Computed values

According to rev-vdW-DF2, gaseous C8H18S2Te (SMILES CC(C)(C)S[Te]SC(C)(C)C) (from the crystal with space group C2/c, 2 formula units per primitive cell) has a permanent dipole moment of 0.60 D, a smallest harmonic vibrational wavenumber ν̃_min of 31 1/cm and an average Te–S bond length of 2.398 Å.